Calculated properties

Crystal; System; Theory; Remark; Result
a-Al2O3 (7.2 OH/nm²); "reaction [C6H6N]* + MoOF4 → F* + [C6H6N]MoOF3 at a full inhibitor layer of aniline (bound by aniline + OH* → C6H6N* + H2O; 4.5 per nm²), less one molecule per cell,, 10 Pa gas pressure, 1.11 nm² cell"; transition-state theory on HSE06-D3(BJ)//r2SCAN+rVV10; "not checked against measurements; from a constrained structure, not a true saddle; in the adsorbed product the ligand only bridges to the surface; its electronic state is in doubt; one patch of a glass that a learned potential made; the slab has a lower form; with estimated vibrations"; "log10 of the net rate per site in s⁻¹, ignoring competing reactions (250 °C) -1.1; log10 of the net rate per site in s⁻¹, ignoring competing reactions (400 °C) -1.1; log10 of the net rate per site in s⁻¹, ignoring competing reactions (550 °C) -1.0"
bare W(110); "reaction [O]* + Hf(NMe2)4 → NMe2* + [O]Hf(NMe2)3 (Hf(NMe2)4 = tetrakis(dimethylamido)hafnium) at a full inhibitor layer of butanoic acid (bound by nPrCOOH → C4H7O* + O* + ½ H2; 4.0 per nm²), 1.48 nm² cell, gas at 10 Pa"; transition-state theory on optB88-vdW//r2SCAN+rVV10; "not checked against measurements; an upper limit; from a constrained structure, not a true saddle; the final products' energy is unknown; the true top may be higher; with estimated vibrations"; "log10 of the net rate per site in s⁻¹, ignoring competing reactions (150 °C) -17.4; log10 of the net rate per site in s⁻¹, ignoring competing reactions (250 °C) -15.4; log10 of the net rate per site in s⁻¹, ignoring competing reactions (350 °C) -14.0"
methylated amorphous SiO2 (a model of SiOCH), with 2.8 Si-CH3 and 1.4 OH per nm², carrying the product of O-H* + RuCpEt(CO)2 → O-RuEt(CO)2* + CpH; reaction RuEt(CO)2* + H2 → RuH(CO)2* + C2H6, 10 Pa gas pressure, 1.45 nm² cell; transition-state theory on optB88-vdW//r2SCAN+rVV10; "not checked against measurements; one patch of a glass that a learned potential made; the adsorbed molecule has a nearly broken bond; the slab may have a lower form"; "log10 of the net rate per site in s⁻¹, ignoring competing reactions (150 °C) -0.2; log10 of the net rate per site in s⁻¹, ignoring competing reactions (250 °C) 0.2; log10 of the net rate per site in s⁻¹, ignoring competing reactions (350 °C) 0.4; log10 of the net rate per site in s⁻¹, ignoring competing reactions (450 °C) 0.6"
β-Si3N4(0001) surface terminated with 6.0 Si-H and 6.0 NH groups per nm²; reaction Si-H* + RuO4 → Si-(RuO4·H)*, 10 Pa gas pressure, 1.50 nm² cell; transition-state theory on r2SCAN+rVV10; "this method missed its lab check on sticking probabilities; an electron probably moves on adsorption"; "log10 of the net rate per site in s⁻¹, ignoring competing reactions (150 °C) 2.9; log10 of the net rate per site in s⁻¹, ignoring competing reactions (250 °C) 2.5; log10 of the net rate per site in s⁻¹, ignoring competing reactions (350 °C) 2.3; log10 of the net rate per site in s⁻¹, ignoring competing reactions (450 °C) 2.2"
bare ruthenium(0001); "reaction [C5H14NSi]* + RuCp2 → C5H5* + [C5H14NSi]Ru(C5H5)* (RuCp2 = bis(cyclopentadienyl)ruthenium) at a full inhibitor layer of (dimethylamino)trimethylsilane (bound by SiMe3(NMe2) → SiC5H14N* + ½ H2; 1.9 per nm²), 10 Pa gas pressure, 1.57 nm² cell"; transition-state theory on r2SCAN+rVV10; "not checked against measurements; from a constrained structure, not a true saddle; the final products' energy is unknown; with estimated vibrations"; "log10 of the net rate per site in s⁻¹, ignoring competing reactions (150 °C) -32.7; log10 of the net rate per site in s⁻¹, ignoring competing reactions (250 °C) -26.5; log10 of the net rate per site in s⁻¹, ignoring competing reactions (350 °C) -22.3"
a-HfO2 (6.7 OH/nm²); "reaction O-H* + HfCpCl3 → O-Hf(C5H5)Cl2* + HCl (HfCpCl3 = trichloro(cyclopentadienyl)hafnium) at a full inhibitor layer of bis(dimethylamino)dimethylsilane (bound by SiMe2(NMe2)2 + H* → SiC4H12N* + C2H7N; 1.7 per nm²), less one molecule per cell,, 10 Pa gas pressure, 1.19 nm² cell"; transition-state theory on HSE06-D3(BJ)//r2SCAN+rVV10; "not checked against measurements; from a constrained structure, not a true saddle; one patch of a glass that a learned potential made; the separated products may be too high; with estimated vibrations"; "log10 of the net rate per site in s⁻¹, ignoring competing reactions (150 °C) 4.1; log10 of the net rate per site in s⁻¹, ignoring competing reactions (250 °C) 4.1; log10 of the net rate per site in s⁻¹, ignoring competing reactions (350 °C) 4.0"
TiN(100) (clean surface); "reaction MoOF4 → MoOF4* (between the inhibitors) at a full inhibitor layer of butanethiol (bound by BuSH → C4H9S* + ½ H2; 5.6 per nm²), less one molecule per cell,, 10 Pa gas pressure, 1.78 nm² cell"; transition-state theory on optB88-vdW//r2SCAN+rVV10; "not checked against measurements; from a constrained structure, not a true saddle; other bonds change too; the adsorbed precursor is ionized, so this holds only at about one per cell; the product can fall back, so it assumes a further step that takes 1 s; the reference layer relaxed to a lower form; the top may be a constrained point on the way into the layer; with estimated vibrations"; "log10 of the net rate per site in s⁻¹, ignoring competing reactions (250 °C) 1.3; log10 of the net rate per site in s⁻¹, ignoring competing reactions (400 °C) -2.2; log10 of the net rate per site in s⁻¹, ignoring competing reactions (550 °C) -4.3"
Si(100)-(2×1):Cl with one Cl per dimer atom; reaction Cl* + PH3 → PH2* + HCl, 10 Pa gas pressure, 1.18 nm² cell; transition-state theory on optB88-vdW//r2SCAN+rVV10; r2SCAN+rVV10 missed its lab check on sticking probabilities; "log10 of the net rate per site in s⁻¹, ignoring competing reactions (150 °C) -8.7; log10 of the net rate per site in s⁻¹, ignoring competing reactions (250 °C) -6.8; log10 of the net rate per site in s⁻¹, ignoring competing reactions (350 °C) -5.6; log10 of the net rate per site in s⁻¹, ignoring competing reactions (450 °C) -4.6"
bare copper(111); "reaction Ru(EtCp)2 → C14H17Ru* + H* (by C-H scission; Ru(EtCp)2 = bis(ethylcyclopentadienyl)ruthenium) at a full inhibitor layer of methanethiol (bound by MeSH → CH3S* + ½ H2; 6.1 per nm²), less one molecule per cell,, 10 Pa gas pressure, 1.48 nm² cell"; transition-state theory on rev-vdW-DF2//r2SCAN+rVV10; "not checked against measurements; an unconfirmed saddle; assumes that the H is carried off; the inhibitors move aside, over an unknown barrier; with estimated vibrations"; "log10 of the net rate per site in s⁻¹, ignoring competing reactions (150 °C) -13.7; log10 of the net rate per site in s⁻¹, ignoring competing reactions (250 °C) -11.2; log10 of the net rate per site in s⁻¹, ignoring competing reactions (350 °C) -9.5"
a-TiO2 (4.1 OH/nm²); "reaction O-H* + MoCl5 → O-MoCl4* + HCl at a full inhibitor layer of butanethiol (bound by BuSH + OH* → C4H9S* + H2O; 2.7 per nm²), less one molecule per cell,, 10 Pa gas pressure, 1.46 nm² cell"; transition-state theory on optB88-vdW//r2SCAN+rVV10; "not checked against measurements; from a constrained structure, not a true saddle; one patch of a glass that a learned potential made; other bonds change too; the separated products may be too high; the true top may be higher; with estimated vibrations"; "log10 of the net rate per site in s⁻¹, ignoring competing reactions (250 °C) -0.4; log10 of the net rate per site in s⁻¹, ignoring competing reactions (400 °C) 1.0; log10 of the net rate per site in s⁻¹, ignoring competing reactions (550 °C) 0.6"
bare molybdenum(110); "reaction Mo(NtBu)2(NMe2)2 → Mo(NtBu)2(NMe2)* + NMe2* (Mo(NtBu)2(NMe2)2 = bis(tert-butylimido)bis(dimethylamido)molybdenum) at a full inhibitor layer of aniline (bound by aniline → C6H6N* + ½ H2; 2.6 per nm²), 10 Pa gas pressure, 1.54 nm² cell"; transition-state theory on optB88-vdW//r2SCAN+rVV10; "not checked against measurements; from a constrained structure, not a true saddle; the final products' energy is unknown; with estimated vibrations"; "log10 of the net rate per site in s⁻¹, ignoring competing reactions (150 °C) -33.4; log10 of the net rate per site in s⁻¹, ignoring competing reactions (250 °C) -28.5; log10 of the net rate per site in s⁻¹, ignoring competing reactions (350 °C) -25.1"